DFT results

| Formula | Space group | System | Functional | Remark | Result |
|---|---|---|---|---|---|
| α-quartz SiO2 | P3221 | interstitial Si, net spin 0 μB at charge +4 and 1 μB at charge +3, in a metastable form at charge +3 | r2SCAN meta-GGA | one charge is never the lowest (negative U); an unsure charge correction; one vibration describes it poorly; such values missed their lab check | Huang–Rhys factor S for relaxation in charge state +4 from the geometry of charge state +3 81; effective phonon energy ħΩ in charge state +4, along the +4/+3 configuration coordinate 38 meV; effective phonon energy ħΩ in charge state +3, along the +4/+3 configuration coordinate 22 meV |
| monoclinic HfO2 | - | S-for-O substitution, on O bonded to 3 Hf at 2.08 Å on average, magnetization 0 μB per cell at charge +6 and 1 μB per cell at charge +5, not the lowest-energy form at charge +6 | r2SCAN meta-GGA | it has rearranged away from the named sites; the same atoms are lower as another defect; one charge is never the lowest (negative U); an unsure charge correction; one vibration describes it poorly; from an extrapolated curve; such values missed their lab check | Huang–Rhys factor S for relaxation in charge state +6 from the geometry of charge state +5 39 |